Simulation summary

DFT-r2SCAN gives a two-dimensional structure of InAsS3 an EA of 4.75 eV.